Simulation summary

1. a-SiO2 with a surface OH coverage of 4.1 per nm², dicarbonyl(methylcyclopentadienyl)(nitrosyl)molybdenum adsorbed on a full inhibitor layer of acetic acid (bound by AcOH + OH* → C2H3O2* + H2O; 3.4 per nm²), less one molecule per cell,, supercell area of 1.45 nm²: transition-state theory on optB88-vdW//r²SCAN+rVV10 (remark: not checked against measurements; one patch of a glass that a learned potential made; the slab has a lower form; with estimated vibrations) Arrhenius activation energy of molecular desorption (250 °C) 0.83 eV, log10 of the rate constant of molecular desorption in s⁻¹ (150 °C) 8.0, log10 of the rate constant of molecular desorption in s⁻¹ (250 °C) 9.9, log10 of the rate constant of molecular desorption in s⁻¹ (350 °C) 11.1
2. a-HfO2 with a surface OH coverage of 6.7 per nm², (cyclopentadienyl)trimethoxohafnium adsorbed on a full inhibitor layer of aniline (bound by aniline + OH* → C6H6N* + H2O; 4.2 per nm²), less one molecule per cell,, supercell area of 1.19 nm²: transition-state theory on r²SCAN+rVV10 (remark: not checked against measurements; it binds more strongly between the inhibitors; one patch of a glass that a learned potential made; rates may be too high at low temperature; with estimated vibrations) Arrhenius activation energy of molecular desorption (250 °C) 0.87 eV, log10 of the prefactor of molecular desorption in s⁻¹ (250 °C) 18.3, log10 of the rate constant of molecular desorption in s⁻¹ (150 °C) 7.9, log10 of the rate constant of molecular desorption in s⁻¹ (250 °C) 9.9, log10 of the rate constant of molecular desorption in s⁻¹ (350 °C) 11.3
3. clean ruthenium (0001) surface, tricarbonyl(trimethylenemethane)ruthenium adsorbed on a full inhibitor layer of 1,3-diisopropylimidazol-2-ylidene (bound by IiPr → C9H15N2* + ½ H2; 1.9 per nm²), less one molecule per cell,, supercell area of 1.57 nm²: transition-state theory on r²SCAN+rVV10 (remark: not checked against measurements; with estimated vibrations) Arrhenius activation energy of molecular desorption (250 °C) 4.00 eV, log10 of the prefactor of molecular desorption in s⁻¹ (250 °C) 18.2, log10 of the rate constant of molecular desorption in s⁻¹ (150 °C) -29.5, log10 of the rate constant of molecular desorption in s⁻¹ (250 °C) -20.3, log10 of the rate constant of molecular desorption in s⁻¹ (350 °C) -14.2
4. W(110), with half a layer of O in threefold hollows (2×1), MoCl5 adsorbed on a full inhibitor layer of aniline (bound by aniline → C6H6N* + ½ H2; 3.5 per nm²), less one molecule per cell,, 1.70 nm² cell: transition-state theory on r²SCAN+rVV10 (remark: not checked against measurements; with estimated vibrations) Arrhenius activation energy of molecular desorption (400 °C) 2.34 eV, log10 of the prefactor of molecular desorption in s⁻¹ (400 °C) 17.6, log10 of the rate constant of molecular desorption in s⁻¹ (250 °C) -5.0, log10 of the rate constant of molecular desorption in s⁻¹ (400 °C) 0.1, log10 of the rate constant of molecular desorption in s⁻¹ (550 °C) 3.3
5. bare TiN(100) slab, MoCl5 adsorbed on a full inhibitor layer of 1-octanethiol (bound by OctSH → C8H17S* + ½ H2; 5.6 per nm²), less one molecule per cell,, supercell area of 1.78 nm²: transition-state theory on rev-vdW-DF2//r²SCAN+rVV10 (remark: not checked against measurements; the adsorbed precursor is ionized, so this holds only at about one per cell; the reference layer relaxed to a lower form; with estimated vibrations) Arrhenius activation energy of molecular desorption (400 °C) 0.78 eV, log10 of the rate constant of molecular desorption in s⁻¹ (250 °C) 9.3, log10 of the rate constant of molecular desorption in s⁻¹ (400 °C) 11.0, log10 of the rate constant of molecular desorption in s⁻¹ (550 °C) 12.1
6. clean copper (111) surface, bis(cyclopentadienyl)nickel adsorbed on a full inhibitor layer of aniline (bound by aniline → C6H6N* + ½ H2; 5.4 per nm²), less one molecule per cell,, supercell area of 1.48 nm²: transition-state theory on optB88-vdW//r²SCAN+rVV10 (remark: not checked against measurements; with estimated vibrations) Arrhenius activation energy of molecular desorption (250 °C) 0.61 eV, log10 of the rate constant of molecular desorption in s⁻¹ (150 °C) 9.3, log10 of the rate constant of molecular desorption in s⁻¹ (250 °C) 10.8, log10 of the rate constant of molecular desorption in s⁻¹ (350 °C) 11.7